Relaxed structures from a DFT study of Mg on Si's site at the C core of the Frank partial of vacancy type in SiC (P63mc)

They can include metastable forms and reference structures, such as a clean host or a free molecule. Learned potentials proposed many of the starting structures, and made any amorphous part.

The defect in the dipole's cell (C360MgSi359), relaxed in r2SCAN:
720
Lattice="15.9459 -19.0004 0.0069 16.0182 19.0004 0.1043 0 0 12.3107" pbc="T T T"
Si 17.699 -13.539 0.027
C 17.715 -11.621 0.036
Si 19.48 -8.422 0.05
Si 16.001 -5.934 0.045
Si 12.594 -3.366 0.045
Si 3.475 0.31 0.019
C 5.348 4.952 0.034
Si 21.261 -10.861 0.059
C 21.26 -8.978 0.057
C 19.494 -6.538 0.06
Si 21.248 -5.859 0.067
C 16.057 -4.064 0.069
C 21.266 -3.995 0.082
Si 17.817 -3.438 0.084
C 17.896 -1.565 0.118
C 12.756 -1.539 0.105
Si 11.06 -0.91 0.121
Si 16.159 -0.941 0.113
Si 21.37 -0.912 0.133
C 16.129 0.925 0.141
Si 14.392 1.54 0.136
C 8.97 2.842 0.114
Si 5.361 3.016 0.079
C 14.289 3.4 0.118
C 19.488 3.421 0.132
Si 10.726 3.733 0.116
Si 21.244 3.989 0.131
Si 16.029 4.053 0.119
C 10.684 5.594 0.097
Si 7.107 5.769 0.079
C 21.271 5.848 0.095
C 16.007 5.926 0.102
Si 12.455 6.367 0.097
Si 17.769 6.571 0.099
C 7.126 7.671 0.067
C 12.47 8.246 0.083
Si 10.664 8.681 0.078
Si 15.994 9.077 0.08
C 11.046 0.886 0.173
Si 19.541 1.551 0.192
C 21.276 0.916 0.281
Si 9.234 0.986 0.256
C 8.063 -3.384 1.331
C 25.256 0.462 1.348
Si 8.008 -5.266 1.421
C 16.762 -16.744 1.526
C 13.226 -14.041 1.518
Si 15.024 -13.486 1.539
C 9.731 -11.111 1.512
Si 13.288 -10.832 1.537
C 13.279 -8.943 1.543
C 7.953 -8.408 1.484
Si 11.53 -8.172 1.52
C 11.551 -6.295 1.52
C 6.189 -5.678 1.475
Si 9.885 -3.088 1.531
C 2.624 -2.921 1.474
Si 4.454 -2.275 1.472
Si 24.236 -1.104 1.534
C 4.276 -0.407 1.506
Si 0.755 0.327 1.499
Si 27.178 0.528 1.493
C 18.604 -14.175 1.568
Si 20.387 -13.469 1.595
C 15.042 -11.569 1.554
C 20.395 -11.551 1.595
Si 18.603 -10.977 1.58
C 18.604 -9.082 1.584
C 23.932 -8.74 1.602
Si 16.837 -8.453 1.572
Si 22.126 -8.294 1.599
C 16.86 -6.566 1.584
C 22.129 -6.429 1.605
Si 13.365 -5.852 1.558
Si 18.624 -5.932 1.6
Si 23.876 -5.707 1.597
C 18.664 -4.061 1.62
C 13.437 -4.004 1.586
C 23.854 -3.888 1.593
Si 15.214 -3.428 1.61
Si 20.412 -3.401 1.627
Si 25.506 -2.977 1.591
C 29.11 -2.937 1.576
C 15.316 -1.563 1.648
C 30.867 -0.307 1.578
Mg 6.193 0.448 1.606
C 27.356 2.517 1.576
C 6.325 2.577 1.591
Si 2.642 2.898 1.551
Si 29.177 3.024 1.601
Si 8.009 3.355 1.637
Si 23.872 3.797 1.573
C 8.042 5.254 1.623
C 23.928 5.641 1.584
C 13.368 5.832 1.639
C 18.637 5.93 1.642
Si 25.75 5.994 1.603
Si 9.775 6.105 1.632
Si 15.124 6.532 1.638
Si 20.413 6.508 1.632
C 9.802 7.986 1.619
Si 7.985 8.383 1.608
C 15.125 8.418 1.623
C 20.418 8.389 1.613
Si 23.994 8.709 1.598
Si 13.332 8.937 1.62
Si 18.659 9.081 1.617
C 13.325 10.837 1.604
C 18.65 10.98 1.604
Si 11.518 11.297 1.599
Si 22.213 11.411 1.597
Si 16.864 11.632 1.602
C 11.503 13.211 1.589
C 16.847 13.548 1.59
Si 13.224 14.085 1.584
Si 18.645 14.175 1.588
Si 14.97 16.754 1.577
C 20.505 -1.542 1.665
C 10.105 -1.265 1.668
Si 13.593 -0.935 1.652
Si 18.748 -0.937 1.664
C 13.577 0.91 1.677
C 18.698 0.927 1.718
Si 11.838 1.487 1.696
Si 16.961 1.559 1.686
C 11.672 3.302 1.657
C 16.892 3.435 1.661
C 22.086 3.359 1.675
Si 13.406 3.981 1.655
Si 18.638 4.055 1.666
C 8.859 -0.302 1.847
Si 22.166 1.515 1.86
C 7.629 -0.827 2.351
Si 24.474 1.274 2.831
Si 7.285 -2.576 2.877
C 14.026 -16.692 3.035
Si 8.864 -7.884 3.019
C 8.869 -6.001 2.982
Si 5.343 -4.932 3.015
C 5.398 -2.976 2.993
C 1.667 -0.315 3.05
Si 3.517 0.307 3.043
Si 15.857 -16.092 3.061
C 15.903 -14.166 3.079
Si 17.701 -13.539 3.103
Si 12.377 -13.304 3.056
C 17.716 -11.621 3.114
C 12.385 -11.394 3.072
Si 15.942 -10.966 3.097
Si 21.262 -10.861 3.139
Si 10.64 -10.587 3.054
C 15.945 -9.073 3.105
C 21.259 -8.978 3.135
C 10.615 -8.702 3.054
Si 14.19 -8.377 3.088
Si 19.48 -8.422 3.127
Si 24.806 -8.037 3.141
C 14.219 -6.501 3.1
C 19.493 -6.537 3.138
C 24.809 -6.167 3.136
Si 16 -5.934 3.123
Si 21.248 -5.859 3.145
Si 10.695 -5.618 3.057
Si 26.53 -5.269 3.134
C 16.057 -4.064 3.148
C 10.768 -3.763 3.081
Si 12.596 -3.369 3.127
Si 23.002 -3.314 3.13
C 26.498 -3.341 3.128
Si 28.159 -2.336 3.109
C 23.165 -1.418 3.103
C 28.047 -0.273 3.057
Si 29.941 0.354 3.107
C 3.57 2.264 3.084
Si 5.378 3.01 3.114
C 24.69 3.09 3.093
Si 26.536 3.32 3.121
C 5.351 4.954 3.146
C 26.596 5.24 3.141
Si 23.071 6.323 3.133
C 7.126 7.673 3.149
C 23.076 8.194 3.136
Si 21.324 8.953 3.147
C 10.67 10.562 3.141
C 21.313 10.842 3.137
C 15.98 10.979 3.145
Si 14.181 11.55 3.14
Si 19.551 11.594 3.14
C 14.154 13.491 3.126
C 19.551 13.516 3.127
Si 15.937 14.188 3.126
C 15.901 16.116 3.117
Si 17.728 16.756 3.118
C 21.266 -3.995 3.16
Si 17.816 -3.438 3.163
C 17.896 -1.565 3.198
C 12.762 -1.542 3.193
Si 11.066 -0.914 3.203
Si 16.159 -0.941 3.194
Si 21.369 -0.912 3.211
C 11.056 0.883 3.239
C 16.131 0.925 3.222
Si 14.395 1.54 3.216
C 8.97 2.841 3.182
C 14.289 3.4 3.197
C 19.488 3.421 3.21
Si 10.725 3.732 3.191
Si 21.244 3.989 3.209
Si 16.029 4.053 3.197
C 10.684 5.593 3.174
Si 7.107 5.771 3.155
C 21.271 5.848 3.173
C 16.007 5.926 3.18
Si 12.455 6.367 3.175
Si 17.769 6.571 3.177
C 12.47 8.246 3.162
C 17.771 8.464 3.159
Si 10.664 8.682 3.156
Si 15.994 9.077 3.159
Si 9.243 0.991 3.312
Si 19.54 1.551 3.269
C 21.275 0.916 3.359
C 8.081 -3.452 4.425
C 25.256 0.462 4.425
Si 8.017 -5.302 4.511
C 2.644 -2.885 4.55
Si 4.488 -2.275 4.537
C 16.761 -16.743 4.601
C 18.602 -14.176 4.645
C 13.226 -14.041 4.595
Si 15.024 -13.486 4.616
C 15.043 -11.57 4.631
C 9.731 -11.112 4.59
Si 13.288 -10.832 4.615
C 13.279 -8.944 4.621
Si 16.836 -8.452 4.649
C 7.954 -8.408 4.563
Si 11.53 -8.174 4.6
C 11.552 -6.298 4.602
Si 13.365 -5.853 4.638
C 6.19 -5.688 4.554
Si 9.878 -3.086 4.612
Si 24.236 -1.104 4.612
C 4.425 -0.321 4.616
Si 0.745 0.329 4.57
Si 27.178 0.528 4.57
Si 2.643 2.898 4.615
Si 20.379 -13.456 4.671
C 20.391 -11.543 4.677
Si 18.601 -10.973 4.658
C 18.603 -9.079 4.661
C 23.932 -8.74 4.681
Si 22.126 -8.294 4.676
C 16.86 -6.565 4.662
C 22.129 -6.429 4.682
Si 18.624 -5.932 4.678
Si 23.876 -5.707 4.675
C 18.665 -4.061 4.698
C 13.437 -4.005 4.669
C 23.854 -3.888 4.67
Si 15.214 -3.429 4.69
Si 20.412 -3.401 4.705
Si 25.506 -2.976 4.668
C 29.11 -2.937 4.654
C 15.314 -1.563 4.731
C 20.506 -1.542 4.743
C 10.051 -1.244 4.747
Si 13.592 -0.935 4.735
Si 18.749 -0.937 4.743
C 30.863 -0.305 4.656
C 6.301 2.404 4.681
C 27.356 2.517 4.654
Si 29.177 3.024 4.678
Si 8.017 3.315 4.713
C 11.67 3.301 4.736
C 16.892 3.435 4.739
Si 23.871 3.797 4.65
Si 13.405 3.98 4.733
Si 18.639 4.055 4.744
C 8.023 5.222 4.7
C 23.928 5.641 4.662
C 13.368 5.831 4.717
C 18.638 5.93 4.719
Si 25.75 5.994 4.68
Si 9.772 6.094 4.708
Si 15.124 6.532 4.716
Si 20.413 6.508 4.71
C 9.799 7.978 4.696
Si 7.984 8.384 4.685
C 15.125 8.418 4.701
C 20.419 8.389 4.691
Si 23.995 8.708 4.676
Si 13.332 8.937 4.697
Si 18.659 9.081 4.695
C 13.325 10.837 4.682
C 18.651 10.981 4.681
Si 11.518 11.297 4.677
Si 22.211 11.406 4.674
Si 16.868 11.637 4.68
C 11.503 13.211 4.667
C 16.855 13.56 4.667
Si 13.224 14.086 4.662
Si 18.658 14.188 4.663
Si 14.968 16.755 4.652
C 13.574 0.91 4.757
C 18.699 0.927 4.796
Si 11.833 1.486 4.771
Si 16.963 1.559 4.764
C 22.086 3.359 4.753
C 8.842 -0.203 4.859
Si 22.166 1.515 4.938
C 7.492 -0.769 4.95
Si 6.118 0.472 5.094
Si 7.253 -2.548 5.845
Si 24.474 1.274 5.909
C 14.026 -16.691 6.113
Si 15.856 -16.091 6.137
Si 12.377 -13.305 6.134
C 12.385 -11.394 6.149
Si 10.64 -10.588 6.132
C 10.615 -8.704 6.134
Si 8.864 -7.888 6.104
C 8.871 -6.007 6.071
Si 10.694 -5.616 6.136
Si 5.344 -4.936 6.087
C 5.39 -2.971 6.06
C 1.658 -0.314 6.115
C 28.047 -0.273 6.136
Si 3.47 0.323 6.141
C 15.902 -14.166 6.157
Si 17.698 -13.54 6.179
C 17.715 -11.622 6.192
Si 15.941 -10.967 6.175
Si 21.261 -10.861 6.217
C 15.945 -9.073 6.183
C 21.26 -8.978 6.214
Si 14.19 -8.377 6.167
Si 19.48 -8.423 6.205
Si 24.806 -8.037 6.219
C 14.219 -6.502 6.179
C 19.494 -6.538 6.216
C 24.809 -6.167 6.214
Si 16.001 -5.934 6.202
Si 21.248 -5.859 6.223
Si 26.53 -5.269 6.212
C 16.057 -4.065 6.227
C 21.266 -3.995 6.237
C 10.763 -3.755 6.161
Si 12.592 -3.367 6.207
Si 17.817 -3.438 6.241
Si 23.002 -3.314 6.207
C 26.499 -3.341 6.206
Si 28.16 -2.336 6.187
C 23.165 -1.418 6.181
Si 29.94 0.355 6.185
C 3.552 2.27 6.168
Si 5.349 3.021 6.205
C 24.69 3.09 6.17
Si 26.536 3.319 6.199
C 5.349 4.946 6.21
C 26.596 5.24 6.219
Si 7.106 5.765 6.231
Si 23.071 6.323 6.211
C 7.125 7.667 6.224
C 12.469 8.246 6.239
C 23.076 8.194 6.215
C 17.771 8.464 6.237
Si 10.662 8.679 6.233
Si 21.324 8.953 6.226
Si 15.995 9.078 6.236
C 10.669 10.56 6.218
C 21.312 10.842 6.216
C 15.982 10.982 6.221
Si 14.182 11.551 6.217
Si 19.551 11.595 6.217
C 14.155 13.492 6.203
C 19.551 13.52 6.204
Si 15.938 14.19 6.203
C 15.903 16.118 6.193
Si 17.727 16.758 6.194
C 17.896 -1.565 6.276
C 12.741 -1.538 6.272
Si 11.039 -0.912 6.281
Si 16.159 -0.94 6.273
Si 21.37 -0.912 6.289
C 11.048 0.884 6.32
C 16.13 0.925 6.3
Si 14.394 1.541 6.294
Si 19.541 1.551 6.347
C 8.964 2.842 6.268
C 14.29 3.4 6.274
C 19.488 3.421 6.287
Si 10.724 3.734 6.27
Si 21.244 3.989 6.286
Si 16.03 4.053 6.275
C 10.681 5.593 6.252
C 21.271 5.848 6.251
C 16.008 5.926 6.258
Si 12.455 6.367 6.253
Si 17.769 6.572 6.255
C 21.276 0.916 6.437
Si 9.24 0.995 6.365
C 8.054 -3.386 7.481
Si 6.095 0.48 7.492
C 25.255 0.462 7.503
C 7.952 -8.409 7.643
C 6.188 -5.679 7.63
Si 8.007 -5.27 7.578
C 2.638 -2.889 7.625
Si 4.47 -2.278 7.615
Si 27.177 0.528 7.648
C 16.757 -16.742 7.68
C 18.6 -14.174 7.724
C 13.226 -14.041 7.673
Si 15.023 -13.486 7.694
C 15.042 -11.569 7.709
C 9.731 -11.112 7.668
Si 18.601 -10.977 7.735
Si 13.288 -10.832 7.693
C 18.604 -9.082 7.739
C 13.279 -8.943 7.699
Si 16.837 -8.453 7.727
Si 11.529 -8.172 7.677
C 16.861 -6.567 7.74
C 11.551 -6.295 7.68
Si 13.366 -5.852 7.716
C 13.436 -4.003 7.746
C 23.854 -3.888 7.748
Si 9.863 -3.08 7.689
Si 25.506 -2.976 7.746
C 29.111 -2.936 7.731
Si 24.236 -1.104 7.689
C 4.373 -0.331 7.696
C 30.867 -0.305 7.734
Si 0.748 0.332 7.652
C 27.356 2.517 7.731
Si 2.629 2.905 7.701
Si 23.872 3.796 7.728
C 23.928 5.641 7.74
C 11.504 13.211 7.744
C 16.854 13.56 7.744
Si 13.225 14.086 7.739
Si 18.655 14.185 7.74
Si 14.97 16.755 7.731
Si 20.38 -13.467 7.752
C 20.394 -11.552 7.753
C 23.932 -8.742 7.758
Si 22.127 -8.293 7.754
C 22.129 -6.428 7.76
Si 18.625 -5.933 7.755
Si 23.876 -5.707 7.753
C 18.666 -4.061 7.776
Si 15.213 -3.428 7.767
Si 20.413 -3.401 7.782
C 15.309 -1.562 7.806
C 20.506 -1.542 7.82
C 10.013 -1.24 7.833
Si 13.586 -0.933 7.809
Si 18.75 -0.936 7.82
C 13.571 0.912 7.834
Si 11.831 1.488 7.848
Si 16.962 1.56 7.842
C 6.277 2.434 7.771
Si 29.176 3.025 7.756
Si 8.007 3.321 7.794
C 11.67 3.303 7.812
C 16.893 3.436 7.817
C 22.086 3.359 7.831
Si 13.406 3.981 7.81
Si 18.639 4.055 7.821
C 8.019 5.223 7.779
C 13.367 5.831 7.794
C 18.638 5.931 7.797
Si 25.75 5.994 7.758
Si 9.77 6.095 7.787
Si 15.124 6.533 7.793
Si 20.413 6.508 7.787
C 9.798 7.978 7.774
Si 7.983 8.381 7.763
C 15.125 8.419 7.778
C 20.419 8.389 7.769
Si 23.994 8.708 7.756
Si 13.332 8.937 7.775
Si 18.659 9.081 7.772
C 13.325 10.837 7.759
C 18.651 10.982 7.759
Si 11.518 11.296 7.755
Si 22.213 11.409 7.751
Si 16.867 11.637 7.757
C 8.792 -0.23 7.917
C 18.699 0.927 7.874
Si 22.166 1.515 8.016
C 7.449 -0.7 8.193
Si 7.227 -2.535 8.947
Si 24.474 1.274 8.987
C 8.865 -5.989 9.141
C 5.379 -2.972 9.136
C 14.025 -16.692 9.191
Si 15.854 -16.09 9.218
C 15.901 -14.165 9.235
Si 12.377 -13.304 9.212
C 12.385 -11.393 9.227
Si 10.639 -10.586 9.21
C 10.613 -8.7 9.21
Si 14.19 -8.377 9.244
Si 8.861 -7.878 9.178
Si 10.691 -5.61 9.212
Si 5.34 -4.938 9.166
C 10.756 -3.747 9.236
C 1.669 -0.311 9.196
C 28.046 -0.273 9.212
Si 3.487 0.332 9.22
C 3.547 2.269 9.246
C 24.69 3.09 9.248
Si 17.696 -13.539 9.26
C 17.714 -11.622 9.269
Si 15.941 -10.966 9.253
Si 21.261 -10.86 9.293
C 15.945 -9.073 9.26
C 21.261 -8.978 9.29
Si 19.48 -8.423 9.282
Si 24.806 -8.037 9.296
C 14.22 -6.501 9.255
C 19.494 -6.538 9.293
C 24.809 -6.168 9.291
Si 16.001 -5.934 9.278
Si 21.248 -5.859 9.3
Si 26.53 -5.269 9.289
C 16.058 -4.065 9.303
C 21.267 -3.995 9.315
Si 12.588 -3.365 9.281
Si 17.817 -3.438 9.318
Si 23.003 -3.314 9.285
C 26.499 -3.341 9.283
Si 28.159 -2.336 9.264
C 12.734 -1.535 9.343
C 23.165 -1.418 9.259
Si 16.159 -0.94 9.347
Si 29.937 0.355 9.262
C 8.961 2.842 9.34
Si 5.338 3.002 9.284
Si 26.537 3.32 9.277
Si 10.727 3.735 9.346
C 5.349 4.935 9.293
C 26.596 5.24 9.297
C 10.68 5.592 9.329
Si 7.103 5.761 9.312
C 21.271 5.848 9.329
C 16.008 5.926 9.335
Si 23.071 6.323 9.289
Si 12.455 6.368 9.33
Si 17.769 6.572 9.332
C 7.125 7.665 9.303
C 12.469 8.246 9.316
C 23.075 8.193 9.293
C 17.77 8.464 9.314
Si 10.662 8.679 9.311
Si 21.324 8.954 9.304
Si 15.995 9.078 9.314
C 10.669 10.56 9.295
C 21.312 10.845 9.293
C 15.981 10.982 9.299
Si 14.182 11.551 9.295
Si 19.55 11.594 9.295
C 14.156 13.492 9.281
C 19.549 13.519 9.282
Si 15.938 14.19 9.282
C 15.905 16.119 9.272
Si 17.728 16.76 9.276
C 17.896 -1.565 9.352
Si 11.031 -0.91 9.36
Si 21.37 -0.912 9.366
C 11.035 0.886 9.39
C 16.129 0.926 9.377
Si 14.392 1.542 9.37
Si 19.541 1.551 9.425
C 14.289 3.401 9.351
C 19.488 3.421 9.365
Si 21.244 3.989 9.364
Si 16.03 4.053 9.352
C 21.276 0.916 9.514
Si 9.23 1.003 9.472
C 8.049 -3.373 10.557
C 25.256 0.462 10.581
C 9.73 -11.111 10.745
C 7.952 -8.405 10.718
C 6.187 -5.676 10.708
Si 8.005 -5.264 10.656
C 2.64 -2.887 10.706
Si 4.475 -2.289 10.697
Si 0.739 0.33 10.728
Si 27.178 0.528 10.726
C 16.757 -16.742 10.759
C 18.599 -14.175 10.801
C 13.226 -14.041 10.751
Si 15.023 -13.486 10.773
Si 20.376 -13.457 10.825
C 15.042 -11.569 10.787
C 20.39 -11.544 10.826
Si 18.6 -10.973 10.812
Si 13.288 -10.832 10.77
C 18.603 -9.08 10.816
C 13.279 -8.943 10.776
C 23.932 -8.741 10.835
Si 16.837 -8.452 10.805
Si 22.127 -8.294 10.832
Si 11.529 -8.171 10.753
C 16.861 -6.566 10.817
C 22.129 -6.429 10.838
C 11.551 -6.295 10.753
Si 13.366 -5.852 10.791
Si 18.624 -5.932 10.833
Si 23.876 -5.707 10.83
C 13.436 -4.003 10.818
C 23.854 -3.888 10.826
Si 15.214 -3.428 10.842
Si 9.864 -3.066 10.767
Si 25.506 -2.977 10.824
C 29.11 -2.937 10.808
Si 24.236 -1.104 10.767
C 4.404 -0.325 10.757
C 30.86 -0.306 10.807
C 6.287 2.37 10.82
C 27.356 2.517 10.809
Si 2.634 2.901 10.788
Si 29.176 3.024 10.834
Si 23.872 3.796 10.806
C 23.928 5.64 10.818
Si 25.75 5.994 10.836
Si 7.984 8.383 10.84
C 20.418 8.39 10.846
Si 23.994 8.71 10.832
Si 18.659 9.081 10.85
C 13.325 10.837 10.836
C 18.651 10.98 10.836
Si 11.518 11.297 10.832
Si 22.212 11.411 10.829
Si 16.867 11.636 10.835
C 11.503 13.211 10.821
C 16.854 13.56 10.823
Si 13.224 14.086 10.817
Si 18.655 14.184 10.821
Si 14.968 16.754 10.809
C 18.665 -4.061 10.853
Si 20.413 -3.401 10.86
C 15.312 -1.562 10.879
C 20.506 -1.542 10.898
C 10.026 -1.227 10.914
Si 13.59 -0.933 10.881
Si 18.749 -0.936 10.897
Si 6.109 0.436 10.869
C 13.565 0.912 10.909
Si 11.822 1.486 10.93
Si 16.963 1.56 10.919
Si 8.024 3.309 10.879
C 11.669 3.302 10.889
C 16.892 3.436 10.894
C 22.086 3.359 10.908
Si 13.405 3.979 10.887
Si 18.639 4.055 10.899
C 8.019 5.215 10.857
C 13.367 5.831 10.871
C 18.638 5.931 10.874
Si 9.772 6.093 10.866
Si 15.124 6.532 10.871
Si 20.413 6.508 10.865
C 9.798 7.977 10.852
C 15.125 8.418 10.855
Si 13.332 8.937 10.852
C 8.823 -0.167 11.039
C 18.699 0.927 10.951
Si 22.166 1.515 11.093
C 7.446 -0.682 11.336
Si 7.228 -2.548 12.04
Si 24.474 1.274 12.064
C 8.867 -5.992 12.215
Si 5.338 -4.937 12.248
C 5.377 -2.977 12.219
C 14.026 -16.692 12.269
Si 15.856 -16.092 12.297
C 15.903 -14.166 12.313
Si 12.377 -13.304 12.29
C 12.385 -11.393 12.305
Si 15.942 -10.966 12.331
Si 10.639 -10.585 12.287
C 15.945 -9.073 12.338
C 10.614 -8.7 12.287
Si 14.19 -8.376 12.321
Si 8.862 -7.879 12.254
C 14.219 -6.501 12.331
Si 10.693 -5.613 12.285
C 10.764 -3.755 12.304
Si 28.16 -2.336 12.343
C 23.165 -1.418 12.336
C 1.649 -0.316 12.255
C 28.047 -0.273 12.291
Si 29.941 0.354 12.341
C 3.558 2.266 12.327
C 24.69 3.09 12.326
C 15.9 16.115 12.349
Si 24.806 -8.037 12.374
C 24.809 -6.167 12.369
Si 26.53 -5.269 12.367
Si 23.002 -3.314 12.363
C 26.499 -3.341 12.361
Si 26.536 3.32 12.354
C 26.596 5.24 12.374
Si 23.071 6.323 12.366
C 23.076 8.194 12.369
C 17.77 8.464 12.392
Si 21.324 8.954 12.381
C 10.67 10.562 12.372
C 21.313 10.844 12.371
C 15.98 10.979 12.375
Si 14.181 11.55 12.372
Si 19.55 11.593 12.373
C 14.153 13.49 12.358
C 19.547 13.515 12.36
Si 15.936 14.187 12.361
Si 17.724 16.754 12.359
